First-principles data

| crystal | symmetry | system | experimental value | theory | remark | result |
|---|---|---|---|---|---|---|
| Cd3 S1 Te2 | Imm2, No. 44 | - | - | r2SCAN meta-GGA | - | net magnetic moment μ 0.00 μB/atom |
| Bi2 Fe3 Li5 O10 | P1, No. 1 | - | - | r2SCAN+U | - | net magnetic moment μ 0.00 μB/atom |
| Hg1 S2 Zn1 | R3m, No. 160 | - | - | AMSET without the carriers' screening of phonons (r2SCAN's bands fitted to HSE06's, with spin-orbit coupling) | - | AMSET-calculated electron mobility μe at 900 K 57 cm² V⁻¹ s⁻¹; n-type PF_max at 900 K calculated with AMSET 3.8 μW/(cm K²); AMSET thermopower at n = 10¹⁹ cm⁻³ and T = 900 K -204 μV K⁻¹; peak dimensionless figure of merit for electron carriers at 900 K with an assumed phonon thermal conductivity κph 0.27; electron mobility μe at 900 K along the second-highest-mobility axis (AMSET) 56 cm² V⁻¹ s⁻¹; electron POP scattering rate at 900 K (undoped crystal) 174.7 per ps |
| delafossite LaCuO2 | R-3m | - | - | r2SCAN+rVV10 | - | density 5.43 g/cm3; formation energy ΔEcp relative to the most competing phases 55 meV atom⁻¹; cohesive energy per atom 6.01 eV/atom |
| CuMnGaS3 | Cm | temperature: 300, mass of: S, mass: 79.0 | - | Boltzmann equation in r2SCAN, with S's mass set to 79 | without scattering by spins | directionally averaged κL at 300 K from the r2SCAN phonon BTE with one element's mass altered 6.57 W/m-K; largest principal value of the r2SCAN BTE lattice thermal conductivity tensor at 300 K with the mass of one element artificially altered 7.41 W/m-K; lowest directional κL at 300 K (r2SCAN, phonon BTE, mass of one element altered) 5.92 W/m-K; lattice thermal conductivity anisotropy κ_max/κ_min at 300 K with one element's mass changed (BTE, r2SCAN) 1.25; κ_lat (avg., isotopically pure, 300 K, r2SCAN-BTE, mass of one element modified) 6.60 W/m-K; a-axis lattice thermal conductivity κ_lat at 300 K with mass substitution on one element (r2SCAN, phonon BTE) 5.97 W/m-K |
| B3 Ni5 | I4/mcm, No. 140 | - | - | r2SCAN meta-GGA | - | B0 271 GPa |
| CsTlHg2Se4 | I222 | - | - | HSE06 hybrid DFT | - | theoretical minimum direct band gap 2.20 eV; theoretical band gap including spin-orbit coupling 2.04 eV; density 5.99 g/cm3; formation energy ΔEcp relative to the most competing phases 4 meV atom⁻¹ |
| MgF2 | Pa-3 | - | bulk modulus = 123 GPa (PdF2 type) | r2SCAN meta-GGA | - | B0 116 GPa |
| Mo1 O6 Sr3 | Cmc21, No. 36 | - | - | r2SCAN meta-GGA | - | cell volume per atom 18.2 Å^3/atom |
| La2 O1 Y2 | P4/mmm, No. 123 | - | - | r2SCAN+rVV10 | - | cell volume per atom 26.5 Å^3/atom |
| Br4 Na2 Pb1 | Cmmm, No. 65 | - | - | HSEsol | - | cell volume per atom 31.2 Å^3/atom |
| Hf3 O12 Sn4 Ti1 | Pm, No. 6 | - | - | r2SCAN with the gap of HSE06, with independent particles | - | largest principal refractive index at 633 nm 2.42 |
| strontium magnesium fluoride (SrMgF4) | Cmc21, No. 36 | (010) facet | - | r2SCAN meta-GGA | - | valence band maximum below the vacuum level 8.45 eV |
| N2 Pb1 Sc3 | P63/mmc, No. 194 | - | - | r2SCAN meta-GGA | - | net magnetic moment μ 0.00 μB/atom |
| Cu2ZnSnTe2Se2 | C2 | - | - | HSE06 hybrid DFT | - | theoretical minimum direct band gap 0.60 eV |
| O15 Sr5 Ta4 | P-3c1, No. 165 | - | - | r2SCAN meta-GGA | - | density 7.27 g/cm3; formation energy ΔEcp relative to the most competing phases -15 meV atom⁻¹; cohesive energy per atom 6.80 eV/atom |
| Ba1 O3 Zn2 | Cmc21, No. 36 | temperature: 300 | - | Boltzmann equation in the hybrid HSE06 | - | mean phonon thermal conductivity at 300 K from Boltzmann transport with the HSE06 hybrid functional 3.35 W/m-K; HSE06 Boltzmann-transport lattice thermal conductivity κl along the poorest-conducting direction at 300 K 2.73 W/m-K; lattice thermal conductivity anisotropy ratio κ_max/κ_min at 300 K (BTE, HSE06) 1.42; mode-averaged relative phonon linewidth ⟨Γ/ω⟩ (HSE06 + BTE, 300 K) 2.56 %; fractional contribution of the wave-like channel to κph at T = 300 K (BTE, HSE06 force constants) 6.74 % |
| Si3As4 | P-43m | - | - | perturbation theory (r2SCAN) | - | ε_inf specified in the AMSET settings 13.6 |
| Na1 O12 V4 Zn3 | R-3, No. 148 | - | - | r2SCAN+U with the gap of HSE06, with independent particles | - | k (film, λ = 365 nm) 0.50; Re(ñ) of the film at 365 nm 2.93 |
| Al1 Co1 Mn2 | F-43m, No. 216 | - | - | r2SCAN meta-GGA | only rough, in a semimetal | intermediate-to-maximum principal plasma frequency ratio 1 |
| B2 Nb2 Ru5 V1 | P4/mbm, No. 127 | - | - | r2SCAN meta-GGA | - | cell volume per atom 12.7 Å^3/atom |
| Hg1 Te3 Zn2 | Cc, No. 9 | temperature: 300, grain: 20 | - | DFT (PBEsol) | - | κL in the highest-conductivity direction (BTE, PBEsol, 300 K) 2.43 W/m-K; orientation-averaged κph at 300 K with all elements monoisotopic, from PBEsol Boltzmann transport 2.26 W/m-K; proportion of heat-carrying phonon scattering caused by 4-phonon interactions at 300 K (Peierls-Boltzmann equation, DFT-PBEsol) 23.5 %; MFP above which phonons contribute half of κL at 300 K from the Boltzmann transport equation with PBEsol 151.5 nm; phonon thermal conductivity in the a direction at 300 K from the BTE with PBEsol force constants 2.42 W/m-K; b-axis lattice thermal conductivity κ_lat at 300 K (PBEsol, phonon BTE) 1.98 W/m-K |
| As1 Cu1 Si1 Te1 | R3m, No. 160 | - | - | HSE06+D3 | - | cell volume per atom 22.4 Å^3/atom |
| Fe1 Mo1 Ta6 | I4/mmm, No. 139 | - | - | r2SCAN meta-GGA | - | cell volume per atom 16.8 Å^3/atom |
| B20 rhodium germanide | P213, No. 198 | - | - | r2SCAN meta-GGA | - | shear modulus 52 GPa; tensile modulus 133 GPa |
| S2 Te1 Zn3 | Fdd2, No. 43 | - | - | r2SCAN's bands fitted to HSE06's (with spin-orbit coupling) | - | electronic band gap used (HSE06 hybrid functional, spin-orbit effects included) 2.50 eV |
| Bi1 La1 Sr1 | I4/mmm, No. 139 | - | - | r2SCAN+rVV10 | - | color coordinate difference a* − b* 5.2 |
| As1 Ge1 P1 Zn1 | I212121, No. 24 | temperature: 300 | - | DFT (PBEsol) | - | κL in the highest-conductivity direction (BTE, PBEsol, 300 K) 21.32 W/m-K; orientation-averaged κph at 300 K with all elements monoisotopic, from PBEsol Boltzmann transport 20.99 W/m-K; proportion of heat-carrying phonon scattering caused by 4-phonon interactions at 300 K (Peierls-Boltzmann equation, DFT-PBEsol) 9.0 %; MFP above which phonons contribute half of κL at 300 K from the Boltzmann transport equation with PBEsol 309.0 nm; phonon thermal conductivity in the a direction at 300 K from the BTE with PBEsol force constants 19.87 W/m-K; b-axis lattice thermal conductivity κ_lat at 300 K (PBEsol, phonon BTE) 21.32 W/m-K |
| C2 Ho2 Te1 | C2/c, No. 15 | - | - | r2SCAN meta-GGA | - | E_form -0.92 eV/atom |
| alpha-Ta2C | P-3m1 | - | density = 15.1 g/cm³ (298 K); Ta2C (hexagonal): cohesive energy = 8.58 eV per atom (atomization energy from thermochemical data at 298 K) | r2SCAN meta-GGA | - | density 14.99 g/cm3; cohesive energy per atom 8.54 eV/atom; DOS at the Fermi level 0.21 per eV per atom |
| CaYZn4 | Imm2 | - | - | r2SCAN meta-GGA | - | √⟨v_F²⟩ 5.09 10⁵ m/s; plasma frequency along the a axis 4.81 eV; plasma frequency ωp along b 4.00 eV; plasma frequency ωp along c 4.13 eV |
| In1 N3 Zr4 | P63/mmc, No. 194 | - | - | r2SCAN meta-GGA | - | cell volume per atom 14.7 Å^3/atom |